{"formula": "Ga2Mn2Si", "case": "film with its surfaces parallel to the (0001) planes, ~10 Å thick, indexed on the ordered crystal's axes, outermost Ga replaced by Pb", "xc": "HSEsol", "remark": "doubtful", "E_vac − EF [eV]": 3.98}
{"formula": "Ag4Ga5Zn2", "sg": "C2/m", "case": "(001) face, film thickness 12.6 Å", "xc": "r²SCAN", "E_vac − EF [eV]": 4.39}
{"formula": "BaCuSi", "sg": "P4/nmm", "case": "(100) face, film thickness 4.2 Å", "xc": "r2SCAN+SOC", "E_vac − EF [eV]": 3.39}
{"formula": "Co2PtNi3", "sg": "R-3m", "case": "(0001) surface, 6.2 Å film", "xc": "HSE", "remark": "doubtful", "E_vac − EF [eV]": 4.39}
{"formula": "CuPtTaZn", "sg": "F-43m", "case": "(110) face, film thickness 13.0 Å", "xc": "AM05", "E_vac − EF [eV]": 4.42}
{"formula": "Ru3Sc4Si", "sg": "P4/mmm", "case": "(110) face, film thickness 9.1 Å", "xc": "GGA-PBEsol", "E_vac − EF [eV]": 4.16}
{"formula": "Hf6CN5", "sg": "Cmmm", "case": "(010) surface, 20.4 Å film", "xc": "HSE", "E_vac − EF [eV]": 1.95}
{"formula": "Na2Ni2S4Ti", "sg": "C2/m", "case": "(010) face, film thickness 7.0 Å", "xc": "r²SCAN", "E_vac − EF [eV]": 4.78}
{"formula": "zirconium(IV) sulfide (ZrS2)", "case": "S-site Cl in a sheet, substituted fraction x = 1/24", "xc": "GGA-PBEsol", "remark": "doubtful", "E_vac − EF [eV]": 5.22}
{"formula": "Hf2IrPd", "sg": "C2/m", "case": "(001) face, film thickness 19.9 Å", "xc": "BEEF-vdW", "E_vac − EF [eV]": 4.53}
{"formula": "ordered LaIn0.5Ga0.5", "sg": "P4/mmm", "case": "(110) face, film thickness 8.0 Å", "xc": "HSE", "E_vac − EF [eV]": 3.40}
{"formula": "Nb3S4", "sg": "P-3m1", "case": "sheet, 2 layers", "xc": "r2SCAN+D3(BJ)", "E_vac − EF [eV]": 5.81}